HSE06 on r2SCAN geometries gives an H atom (neighbours Zn at 1.67 Å (which has 3 O), Ga at 1.92 Å (4 O), Zn at 2.11 Å (4 O); nearest O at 2.25 and 2.41 Å) at interstitial H (charge -1; as H on metal; nearest metals Zn at 1.7 Å, Ga at 1.9 Å, Zn at 2.1 Å, Ga at 2.4 Å and Zn at 2.9 Å) in amorphous In-Ga-Zn oxide (In:Ga:Zn = 1:3:6) (remark: such values missed their lab check, which had only other elements; a learned potential made the glass; usually not the lowest form at this charge) a ²H quadrupole coupling C_Q (eQV_zz/h) of 0.060 MHz and an electric field gradient asymmetry parameter of 0.27. DFT-r2SCAN gives an H atom (neighbours In at 2.11 Å (which has 6 O), In at 2.20 Å (5 O), In at 2.40 Å (5 O); nearest O at 2.44 and 2.61 Å) at interstitial H (charge -1; as H on metal; nearest metals In at 2.1 Å, In at 2.2 Å, In at 2.4 Å, In at 2.5 Å and In at 3.2 Å) in In<sub>2</sub>O<sub>3</sub> in the amorphous phase (remark: such values missed their lab check, which had only other elements; a learned potential made the glass; usually not the lowest form at this charge; includes a lasting rearrangement of the glass) a ²H quadrupole coupling C_Q (eQV_zz/h) of -0.019 MHz and an electric field gradient asymmetry parameter of 0.20. LAK on r2SCAN geometries predicts that an H atom (neighbours Zn at 1.68 Å (which has 3 O), In at 2.08 Å (5 O); nearest O at 2.74 and 2.76 Å) at an O vacancy holding one H (charge +1; as H on metal; the missing O was bonded to 2 In and 2 Zn; nearest metals Zn at 1.9 Å, In at 2.1 Å, Zn at 2.6 Å, In at 3.0 Å and In at 3.6 Å) in amorphous ternary oxide containing indium and zinc in a mole ratio of 1 to 1 (remark: such values missed their lab check, which had only other elements; a learned potential made the glass) has a ²H quadrupole coupling C_Q (eQV_zz/h) of 0.046 MHz and an electric field gradient asymmetry parameter of 0.37. HSE06 on r2SCAN geometries gives an H atom (neighbours Zn at 1.66 Å (which has 3 O), Zn at 1.68 Å (3 O); nearest O at 2.76 and 2.76 Å) at two interstitial H from a split H2 (charge 0; as one H on metal and a hydroxyl; the metals nearest to either H are Zn at 1.7 Å, Zn at 1.7 Å, Zn at 2.3 Å, Ga at 2.4 Å and Ga at 2.6 Å) in low-density amorphous InGaZnO<sub>4</sub> (5.53 g/cm³) (remark: such values missed their lab check, which had only other elements; a learned potential made the glass) a ²H quadrupole coupling C_Q (eQV_zz/h) of 0.055 MHz and an electric field gradient asymmetry parameter of 0.65. LAK on r2SCAN geometries gives an H atom (of a hydroxyl; nearest O at 1.032 and 1.50 Å; its O has In at 2.18 Å (which has 5 O), In at 2.26 Å (6 O), In at 2.26 Å (6 O)) at interstitial H (charge +1; as a hydroxyl; nearest metals In at 2.4 Å, Zn at 2.5 Å, In at 2.6 Å, In at 2.7 Å and In at 3.0 Å) in a-In–Ga–Zn–O with cation ratio In:Ga:Zn = 5:1:6 (remark: such values missed their lab check, which had only other elements; a learned potential made the glass) a ²H quadrupole coupling C_Q (eQV_zz/h) of 0.122 MHz and an electric field gradient asymmetry parameter of 0.15. LAK on r2SCAN geometries gives an H atom (of a hydroxyl; nearest O at 0.976 and 1.81 Å; its O has Zn at 1.93 Å (which has 4 O), Zn at 2.08 Å (5 O), Zn at 2.14 Å (5 O)) at interstitial H (charge -1; as a hydroxyl; nearest metals Zn at 2.3 Å, Zn at 2.4 Å, Zn at 2.5 Å, Zn at 2.6 Å and In at 2.8 Å) in a-In–Ga–Zn–O with cation ratio In:Ga:Zn = 2:1:3 (remark: such values missed their lab check, which had only other elements; a learned potential made the glass; metals trap two of the electrons, and in HSE06 such forms are almost never as stable as charge +1; includes a lasting rearrangement of the glass) a ²H quadrupole coupling C_Q (eQV_zz/h) of 0.254 MHz and an electric field gradient asymmetry parameter of 0.07. DFT-r2SCAN predicts that an H atom (neighbours In at 1.80 Å (which has 5 O), In at 2.18 Å (4 O); nearest O at 2.54 and 2.55 Å) at an O vacancy with one H 4.0 Å away (charge -1; as H on metal; the missing O was bonded to 4 In; the metals nearest to the vacant site are In at 1.7 Å, In at 1.9 Å, In at 2.0 Å, Zn at 3.7 Å and Ga at 3.8 Å) in a-In–Ga–Zn–O with cation ratio In:Ga:Zn = 4:1:1 (remark: such values missed their lab check, which had only other elements; a learned potential made the glass; metals trap two of the electrons, and in HSE06 such forms are almost never as stable as charge +1) has a ²H quadrupole coupling C_Q (eQV_zz/h) of 0.059 MHz and an electric field gradient asymmetry parameter of 0.20. LAK on r2SCAN geometries predicts that an H atom (neighbours Zn at 1.62 Å (which has 3 O), Ga at 1.68 Å (4 O); nearest O at 2.56 and 2.56 Å) at an O vacancy holding one H (charge +1; as H on metal; the missing O was bonded to 2 Ga and 1 Zn; nearest metals Zn at 1.6 Å, Ga at 1.7 Å, Ga at 3.1 Å, Ga at 3.1 Å and Ga at 3.3 Å) in a-In–Ga–Zn–O with cation ratio In:Ga:Zn = 1:4:1 (remark: such values missed their lab check, which had only other elements; a learned potential made the glass) has a ²H quadrupole coupling C_Q (eQV_zz/h) of 0.114 MHz and an electric field gradient asymmetry parameter of 0.02.